We ran PBE+D3(BJ)-ATM on LiScS2 [R-3m] (-3% biaxial strain in the (0001) plane) and found that its energy relative to the unstrained cell is 16.31 meV/atom and its mean in-plane stress, positive in tension is -5.305 GPa. We ran MACE-MPA-0 (machine-learned potential) on Pb2TiMnO6 [P4/mmm] and found that its volume is 12.3 Å³ per atom.